Calculated properties

Task: estimate the r2SCAN on r2SCAN+rVV10 geometries result for a surface Ru atom (bonded to 9 Ru, and to Cl of the adsorbate; level with the adsorbate-free surface's top heavy atom; one of 6 alike) beside intact adsorbed ZrCl4 on clean Ru(0001) (θ = 0.99 nm⁻²).
Answer: ground-state partial charge on Ru from Bader analysis 0.06 e, Bader charge of Ru with the core hole (hole charge included) -0.22 e and spread of the Ru 3d5/2 initial-state shifts across like atoms (highest minus lowest) 0.11 eV